DFT results

AgGaTeS (space group I212121), on the lattice of AgInTeS by PBEsol (remark: doubtful: the gap is so narrow that the bands may be crossed or inverted) → calculated energy gap 0.1 eV